{"formula": "bare Co(0001)", "case": "surface Co atom (bonded to 9 Co, and to Ga of the adsorbate; level with the adsorbate-free surface's top heavy atom; one of 2 alike) beside intact adsorbed GaMe3, coverage 1.19 per nm²", "xc": "PBEsol ΔSCF on r2SCAN+rVV10 geometries", "remark": "its lab check passed, but had no case like this; its calibration, in a metal, may not carry over; at best metastable, as a reacted form is lower; about the mean of a spin-split line", "Co 2p3/2 core-level binding energy (CLBE, Fermi-level reference, aligned to one measured peak) [eV]": 778.20}